Compound	Symmetry	Functional	Result
ZnP3O9	Cc, monoclinic	r2SCAN	average Bader volume of Zn 8.3 Å^3; average Bader volume of P 2.9 Å^3; average Bader volume of O 16.0 Å^3
NiPt2Zn	Pmmm, orthorhombic	r2SCAN	average Bader volume of Ni 10.1 Å^3; average Bader volume of Pt 17.4 Å^3; average Bader volume of Zn 9.9 Å^3
Sc3CoRh2	P4/mmm	r2SCAN	average Bader volume of Sc 10.3 Å^3; average Bader volume of Co 20.2 Å^3; average Bader volume of Rh 23.1 Å^3
Ba3P14	P21/c, monoclinic	r2SCAN	average Bader volume of Ba 28.5 Å^3; average Bader volume of P 25.4 Å^3
Gd3ONTe2	Pnma	r2SCAN	average Bader volume of Gd 17.4 Å^3; average Bader volume of O 13.1 Å^3; average Bader volume of N 16.9 Å^3; average Bader volume of Te 43.1 Å^3
Mn2Pd9Al	P4/mmm	r2SCAN	average Bader volume of Mn 10.8 Å^3; average Bader volume of Pd 16.4 Å^3; average Bader volume of Al 7.1 Å^3
Y6BiSb2As3	C2/m, monoclinic	r²SCAN+rVV10	average Bader volume of Y 16.3 Å^3; average Bader volume of Bi 41.5 Å^3; average Bader volume of Sb 40.7 Å^3; average Bader volume of As 35.0 Å^3
Sr2GaSn3	Pmm2	r2SCAN	average Bader volume of Sr 21.9 Å^3; average Bader volume of Ga 29.0 Å^3; average Bader volume of Sn 38.5 Å^3
Ag6(BO4)(SO4)	I41/amd, tetragonal	r2SCAN	average Bader volume of Ag 16.8 Å^3; average Bader volume of B 1.2 Å^3; average Bader volume of S 3.4 Å^3; average Bader volume of O 12.0 Å^3
Cs3Tl3SrBr8	R-3m, rhombohedral	r²SCAN+rVV10	average Bader volume of Cs 39.6 Å^3; average Bader volume of Tl 33.9 Å^3; average Bader volume of Sr 19.5 Å^3; average Bader volume of Br 43.3 Å^3
alpha-FeSO3·3H2O	-	r²SCAN+U+rVV10	average Bader volume of Fe 9.7 Å^3; average Bader volume of H 1.7 Å^3; average Bader volume of S 12.6 Å^3; average Bader volume of O 15.5 Å^3
C7H3NO5W	P21/c, monoclinic	r²SCAN+rVV10	average Bader volume of W 13.2 Å^3; average Bader volume of C 11.1 Å^3; average Bader volume of O 19.2 Å^3; average Bader volume of N 18.6 Å^3; average Bader volume of H 6.3 Å^3
C15H15N3O2S	P-1, triclinic	r²SCAN+rVV10	average Bader volume of C 10.1 Å^3; average Bader volume of H 5.9 Å^3; average Bader volume of O 15.5 Å^3; average Bader volume of N 12.8 Å^3; average Bader volume of S 29.8 Å^3
Ag4ZnGa7	P-3m1, trigonal	r2SCAN	average Bader volume of Ag 18.1 Å^3; average Bader volume of Zn 15.2 Å^3; average Bader volume of Ga 16.5 Å^3
Ti4GaAl5	P4/m	r2SCAN	average Bader volume of Ti 12.5 Å^3; average Bader volume of Ga 19.9 Å^3; average Bader volume of Al 17.8 Å^3
C11H9NO4	P-1, triclinic	r²SCAN+rVV10	average Bader volume of C 8.8 Å^3; average Bader volume of H 4.9 Å^3; average Bader volume of O 17.2 Å^3; average Bader volume of N 12.7 Å^3
Ba2Ag6AuZn	C2/m, monoclinic	r2SCAN	average Bader volume of Ba 29.5 Å^3; average Bader volume of Ag 24.2 Å^3; average Bader volume of Au 29.2 Å^3; average Bader volume of Zn 19.5 Å^3
C4H10BrNO	P21/c, monoclinic	r²SCAN+rVV10	average Bader volume of C 7.7 Å^3; average Bader volume of H 5.6 Å^3; average Bader volume of O 13.4 Å^3; average Bader volume of N 10.2 Å^3; average Bader volume of Br 41.8 Å^3
Au5Sb	P4/mmm, tetragonal	r2SCAN	average Bader volume of Au 19.0 Å^3; average Bader volume of Sb 19.1 Å^3
Ti2CuZn	P4/mmm, tetragonal	r2SCAN	average Bader volume of Ti 11.6 Å^3; average Bader volume of Cu 17.6 Å^3; average Bader volume of Zn 18.9 Å^3
FeScO3	Pnma, orthorhombic	r²SCAN+U	average Bader volume of Fe 7.3 Å^3; average Bader volume of Sc 8.5 Å^3; average Bader volume of O 11.9 Å^3
Cs3Ge2BO7	C2/c	r2SCAN	average Bader volume of Cs 34.6 Å^3; average Bader volume of Ge 7.9 Å^3; average Bader volume of B 1.2 Å^3; average Bader volume of O 16.3 Å^3
C35H27N3O2	C2, monoclinic	r²SCAN+rVV10	average Bader volume of C 10.5 Å^3; average Bader volume of H 6.6 Å^3; average Bader volume of O 13.2 Å^3; average Bader volume of N 15.7 Å^3
Ca8PN4	F-43m, cubic	r2SCAN	average Bader volume of Ca 16.1 Å^3; average Bader volume of P 52.3 Å^3; average Bader volume of N 23.9 Å^3